Crystal & System & Functional & Remark & Fermi-referenced Ir 4f7/2 XPS binding energy calibrated to a single measured peak [eV] & EB(Ir 4f7/2) − EB(substrate Ir 4f7/2) [eV] \\
\hline
bare Ir(111) surface & surface Ir atom (bonded to H and 9 Ir, and to B of the adsorbate; 0.1 Å above the adsorbate-free surface's top heavy atom; one of 2 alike) beside reacted BH3 (split into BH (on Ir) and 2 × H (on Ir)), at a coverage of 0.98/nm² & RPBE ΔSCF on r2SCAN+rVV10 geometries & its lab check passed, but had no case like this; other products may be lower & 60.73 & -0.08 \\